Formula, Symmetry, System, Method, Remark, Result
low quartz (silica), -, "Hf_Si–C_O, defect charge +1, C1 point symmetry", DFT-r2SCAN, -, length of the defect's C-O bond 1.366 Å; net integrated spin magnetization 1 μ_B
zinc blende SiGe, -, "O_i, an ordered alloy, charge 0, atom: Ge with 1 O at 1.80 Å and 3 Si at 2.37 Å, 1.8 Å from the defect", PBEsol ΔSCF on r2SCAN geometries, such values missed their lab check; one k-point can split like atoms by about 0.3 eV; it made Ge-O's shifts about four times too small, ΔBE(Ge 2p) vs. defect-free bulk 0.33 eV
interstitial F at the metastable form of the Σ5 (310)[001] symmetric tilt grain boundary in θ-CuAl2, -, 0.91 nm² per solute atom, DFT-PBEsol, not checked against measurements, "Rice-Wang strengthening energy per solute atom (positive = strengthening, negative = embrittling), solute left at its as-cleaved site -0.58 eV"
hydroxylated α-Al2O3(0001) termination with 15.3 μ-OH/nm², -, "O atom (in Cl3MoO; bonded to Mo) of the adsorbed product of the step O-H* + MoOCl4 → O-MoOCl3* + HCl, surface coverage 0.73 nm⁻²", PBEsol ΔSCF on r2SCAN+rVV10 geometries, "its lab check passed, but had no case like this; the product may have lower forms; less sure, as electrons probably drifted into a level that the hole pulls down", "O 1s BE (vs. E_vac of the adsorbate-free surface, one-point calibration to experiment) 535.10 eV; XPS chemical shift of O 1s from the substrate component 0.76 eV"
β-Si3N4(0001) terminated with 6.0 NH2/nm² and 6.0 NH/nm², -, "etch step (*N)2(*NH)SiF + COF2(g) → (*N)2SiF2 + *NH(COF) (COF2 breaking the Si-N back bond (to *NH)), 1.50 nm² slab cell", HSE06-D3(BJ)//r2SCAN+rVV10, not checked against measurements, "adsorption energy of the reactant in the initial state, negative when bound -0.31 eV; product energy with respect to the separated reactants 1.71 eV"
gas-phase dissociative electron attachment e⁻ + SiCl3(Me-amd) → SiCl2(Me-amd)⁻ (rearranged) + Cl, -, "Me-amd: N,N'-dimethylacetamidinato", PBE0-D3(BJ)//ωB97X-D3(BJ), not checked against measurements, 0 K thermochemical threshold energy 2.54 eV
β-phase Ga2O3 (C2/m) at a doping level of 3.2×10²¹ cm⁻³ (Zr substituting for 8.33% of the Ga atoms), -, "periodic neutral impurity centers, 6 O in the first coordination shell, pristine r2SCAN lattice vectors, non-SOC calculation", LAK on r2SCAN geometries, not checked against measurements, mean energy of the lowest Zr d level in the conduction band (above the valence band edge) 5.33 eV; bottom of the lowest Zr d level in the conduction band (above the valence band edge) 5.15 eV; top of the lowest Zr d level in the conduction band (above the valence band edge) 5.41 eV; filling of the lowest Zr d level in the conduction band 7 %; share on Zr of the lowest Zr d level in the conduction band 67 %
orthorhombic silicon carbodiimide nitride, Aea2, Al_C, DD-RSH-CAM, -, nearest-neighbor Al-N distance (charge state +3) 1.88 Å; displacement of Al from the lattice site in charge state +3 2.88 Å; nearest-neighbor Al-N distance (charge state +1) 1.75 Å; displacement of Al from the lattice site in charge state +1 1.02 Å; nearest-neighbor Al-N distance (charge state 0) 1.66 Å; displacement of Al from the lattice site in charge state 0 1.00 Å
amorphous In-Ga oxide (In:Ga = 1:5), -, "O atom (bonded to 1 In and 2 Ga; 2.55 Å from the defect) at interstitial H (charge -1; as H on metal; nearest metals Ga at 1.7 Å, In at 2.3 Å, Ga at 2.5 Å, In at 2.8 Å and In at 3.1 Å)", DFT-r2SCAN, "not checked against measurements; a learned potential made the glass; usually not the lowest form at this charge; without the cell's charged background, about 0.2 eV higher per unit of positive charge; with the core hole its sign may differ", "O 1s binding energy shift in the initial-state approximation, relative to the O mean in the pristine film -0.29 eV; initial-state oxygen 1s core-electron binding energy minus that of the same atom without the defect -0.25 eV"
amorphous In-Ga-O with In:Ga = 1:2, -, "Ga atom (bonded to 5 O; 3.66 Å from the defect) at an O vacancy (charge +2; the missing O was bonded to 2 In and 2 Ga; nearest metals In at 2.1 Å, Ga at 2.4 Å, Ga at 2.5 Å, In at 2.5 Å and Ga at 3.6 Å)", LAK on r2SCAN geometries, such values missed their lab check; a learned potential made the glass, ⁷¹Ga quadrupolar coupling constant C_Q 13.3 MHz
the bcc Mo(110) / 4 atomic planes of bcc Nb(110) / bcc Mo(110) junction, -, "listed from the bottom up, strained by up to 3.1%, close-packed rows parallel", LAK + Landauer transport, the same calculation in r2SCAN missed its lab check on sharp joins of pure metals; an idealized interface, area-normalized resistance 0.951 fΩ m²; 1 − T̄ (T̄ = mean electron transmission probability) 50.7 %; conductance per area from the Landauer formula 0.5331 ×10¹⁵ S/m²
amorphous Ga-Zn oxide (Ga:Zn = 5:1), -, "H atom (neighbours Ga at 1.57 Å (which has 3 O); nearest O at 2.26 and 2.42 Å) at an O vacancy holding one H (charge 0; as H on metal; the missing O was bonded to 2 Ga and 1 Zn; nearest metals Ga at 1.7 Å, Ga at 1.8 Å, Zn at 2.4 Å, Ga at 2.9 Å and Ga at 3.1 Å)", DFT-r2SCAN, a learned potential made the glass; this form is never the stable one in HSE06, spin-up minus spin-down s-electron count in the atomic PAW sphere 0.001 electrons
a-ZrO2, -, "reaction Zr-O + NH3 → Zr-NH2 + H-O of one molecule with one Zr-O bond, one bond chosen for a low-lying TS, d(Zr–O) = 2.03 Å, ∠Zr–O–Zr = 106° and 110° from this bond, 7 O on the attacked Zr, 3 Zr on the leaving O", PBE0-D3(BJ) on r2SCAN+rVV10 geometries, a learned potential made the glass, "calculated supercell bandgap at the Γ point prior to insertion of the molecule 5.81 eV; calculated E_g (supercell, Γ, pre-reaction complex) 5.81 eV"
Cu on Ta's site in amorphous TaB2, -, mean over sites, DFT-r2SCAN, not checked against measurements; a learned potential made the glass; some hops end in hardly any well; some hops differ from the host atom's; sites were chosen for an easy hop of the host's atom, vacancy-hop activation energy relative to Ta self-diffusion (migration barrier difference minus binding energy) -1.47 eV
one Y atom on free-standing monolayer 1H-NbS2 with one S vacancy in the upper face, -, -, rev-vdW-DF2, the same calculation in r2SCAN+rVV10 missed its lab check, "ΔE_TS for atom permeation, referenced to the gas-phase atom -3.43 eV; E_f of the penetration transition state (μ_Y = bulk Y) 0.80 eV; energy at the through-sheet saddle point with respect to an adatom on the defect-free sheet 3.77 eV"
wurtzite AlN doped with 4.17% Nd on the cation sites, -, "single-domain, fully relaxed Al46Nd2N48 supercell, one special quasi-random structure", DFT-PBEsol, not checked against measurements, "piezoelectric tensor component e33 1.61 C m⁻²; piezoelectric tensor component e31 -0.63 C m⁻²; piezoelectric tensor component e15 -0.40 C m⁻²; effective piezoelectric stress coefficient e31,f of a clamped film -1.16 C m⁻²"
the gas-phase ion-pair formation e⁻ + Mo(EtCp) → Mo⁺ + EtCp⁻ + e⁻, -, -, r2SCAN-D4//ωB97X-D3(BJ), not checked against measurements, 0 K thermochemical threshold energy 7.89 eV
cubic indium oxide, -, "Mn_In, charge 0, spin 2, on the In site with 6 O at a mean 2.19 Å, about C2 symmetry, nucleus: In with 6 O at 2.13 to 2.25 Å, 3.31 Å from the atom with the most spin, mean of 2 alike", DFT-HSE06, the isotropic part lacks core polarization, A_iso(¹¹⁵In) 22.7 MHz; anisotropic ¹¹⁵In hyperfine interaction constant b (A∥ = a + 2b) 1.01 MHz
Rh⁻ + N2 channel in DEA to Rh(N2) in the gas phase, -, -, CCSD(T)//ωB97X-D3(BJ), not checked against measurements; an atom's spin-orbit lowering may be too small, 0 K thermochemical threshold energy -0.31 eV
beta-palladium(II) chloride, R-3, -, RPBE//rev-vdW-DF2, not checked against measurements; counts from a falsely ferromagnetic state of an element; has imaginary modes, "ΔH_f(298 K) from Pd(s) and Cl2(g, 1 bar), harmonic approximation -0.421 eV atom⁻¹"
the aqueous reaction H2O + Si(OH)(AsH2)(SiH3)2 → Si(OH)2(AsH2)(SiH3) + SiH4, -, "undissociated molecules at 1 mol/L in pure water, no explicit solvent", ωB97M-V/SMD//B3LYP-D4, checked against only a few measurements, Δ_rG(25 °C) -105.9 kJ/mol; ΔE_rxn (electronic) -90.4 kJ/mol
the reaction SiClI* → SiI* + Cl* on Ni/Si-terminated NiSi(111), -, -, optB88-vdW//rev-vdW-DF2, not checked against measurements; the surface itself rearranges; a bond is so stretched that an adsorbate may be little more than its pieces, energy of reaction with all species adsorbed separately -0.79 eV
Pt, Fm-3m, "adsorbed atomic S on the (111) surface, unreconstructed, with the B step (close-packed, with a triangular microfacet), on the vicinal (332) surface with terraces 12.8 Å wide, one S per 8.3 Å of step, with S at the step, in an fcc hollow, bonded to 2 Pt of the step's edge and 1 Pt of the terrace", r2SCAN+rVV10 on rescaled PBEsol geometries, not checked against measurements, relative energy ΔE with respect to the most favorable terrace site -0.13 eV
diamond cubic silicon, Fd-3m, "Mn_i, charge 0, spin 3/2, about C3v symmetry, nucleus: Si with 4 Si at 2.34 to 2.42 Å and 1 Mn at 2.43 Å, 2.43 Å from the atom with the most spin, mean of 3 alike", PBEsol on HSE06 geometries, the isotropic part lacks core polarization, Fermi-contact hyperfine coupling a for silicon-29 13.1 MHz; ²⁹Si anisotropic hyperfine parameter b (with A∥ = a + 2b) 1.79 MHz